Task: estimate the GGA-PBE result for Ba4 O15 Pb1 Sn5 (P4/mmm, no. 123) (under biaxial strain of +2% in the (001) plane, other dimensions fixed) (remark: doubtful).
Answer: total energy per atom referenced to zero strain 10.45 meV atom⁻¹

Task: estimate the PBE+D3(BJ) result for Hf2TiS3Se3 (P3m1) (+2.4% biaxial strain in the (0001) plane, other dimensions held).
Answer: total energy per atom referenced to zero strain 11.45 meV atom⁻¹ and average in-plane stress (tensile positive) 3.464 GPa

Q: What does optB86b-vdW give for Li2MgZrO4 (I-4m2) (-0.8% uniaxial strain along [001])?
A: The total energy per atom referenced to zero strain is 0.319 meV atom⁻¹ and the tension-positive uniaxial stress is -0.870 GPa.

Q: What does MACE-MPA-0 (machine-learned potential) give for In1 N3 Sc2 (P4/mmm, no. 123) (+3% axial strain in the [001] direction)?
A: The total energy per atom referenced to zero strain is 7.824 meV atom⁻¹ and the tension-positive uniaxial stress is 6.525 GPa.